First-principles data

formula; symmetry; system; method; result
Bi1 Ca2 Sb1 Zn1; Pmmn, orthorhombic; -; HSE06; theoretical band gap 0.28 eV
Fe3 Ir4 W2; C2/m, monoclinic; Ir-193 Moessbauer spectrometry; r²SCAN; mean isomer shift against Ir metal 0.85 mm/s
Ge1 La6 Sn2; Amm2, orthorhombic; -; r²SCAN; "states at the Fermi level per eV per atom of its element (La 5d) 0.79; states at the Fermi level per eV per atom of its element (La 4f) 0.084; states at the Fermi level per eV per atom of its element (Sn 5s) 0.007; states at the Fermi level per eV per atom of its element (Sn 5p) 0.21; states at the Fermi level per eV per atom of its element (Ge 4s) 0.019; states at the Fermi level per eV per atom of its element (Ge 4p) 0.21"
Ba4 Nb2 O9; P3̄m1, trigonal; -; r²SCAN; "bulk over shear modulus 1.83; longitudinal sound speed 5.06 km/s; transverse sound speed 2.85 km/s; mean sound speed 3.17 km/s; Debye temperature 367 K; minimum lattice thermal conductivity 0.91 W/(m K)"